Calculated properties

At the HSE06 level, the H-decorated Si_In defect in the near-interface region of a-Al2O3 on bixbyite In2O3(001) (3.7 Å inside the bixbyite In2O3 layer, measured from interface 1) (remark: one site in one model; not checked against measurements) shows a binding energy (positive if bound) relative to interstitial H 7.3 Å into the bixbyite In2O3 (Fermi level at the VBM of bixbyite In2O3) of 0.28 eV, a binding energy (positive if bound) relative to interstitial H 7.3 Å into the bixbyite In2O3 (Fermi level at mid-gap of bixbyite In2O3) of 0.28 eV and a binding energy (positive if bound) relative to interstitial H 7.3 Å into the bixbyite In2O3 (Fermi level at the CBM of bixbyite In2O3) of 0.28 eV.